First-principles data

With HSE06+D3, we obtain for Sb2STe2 in P2/m ([010] axis strained uniaxially by +2%) a longest Sb–X distance (X = first-shell neighbor) of 3.226 angstrom and an average transverse strain of -0.657 %.

With PBEsol, we obtain for NaSbV4O12 in P-1 a longest Sb–X distance (X = first-shell neighbor) of 2.263 angstrom.

Calculations on GeBiSbTe4 in Cm (-2.4% equibiaxial strain in (100)) with r2SCAN+rVV10 yield a longest Sb–X distance (X = first-shell neighbor) of 3.207 angstrom and a perpendicular strain ε⊥ along the (100) normal of 1.965 %.

With r2SCAN, we obtain for Y6AsBi3Sb2 in C2 ([100] axis strained uniaxially by +3%) a longest Sb–X distance (X = first-shell neighbor) of 3.163 angstrom and an average transverse strain of -0.799 %.

Calculations on B8P6SbAs in Amm2 ([001] axis strained uniaxially by -2.4%) with HSE06 yield a longest Sb–X distance (X = first-shell neighbor) of 2.173 angstrom and an average transverse strain of 0.486 %.

Calculations on InSb in Cmcm (-0.5% biaxial strain in the (010) plane) with r2SCAN yield a longest Sb–X distance (X = first-shell neighbor) of 4.018 angstrom and a perpendicular strain ε⊥ along the (010) normal of 0.282 %.

Calculations on La5P4Sb in C2/m (+1% biaxial strain in the (001) plane) with PBEsol yield a longest Sb–X distance (X = first-shell neighbor) of 3.179 angstrom and a perpendicular strain ε⊥ along the (001) normal of -0.711 %.

With r2SCAN, we obtain for InGa3P2Sb2 in Cmm2 ([100] axis strained uniaxially by -1.5%) a longest Sb–X distance (X = first-shell neighbor) of 2.730 angstrom and an average transverse strain of 0.346 %.